Sr$_{9}$Lu$_{3}$ScGa$_{2}$O$_{18}$ [P$\bar{3}$c1]
functional: r2SCAN
volume per atom: 14.2 Å³ per atom

Ba$_{3}$SnSi$_{2}$O$_{8}$ [C2]
functional: r2SCAN
volume per atom: 16.0 Å³ per atom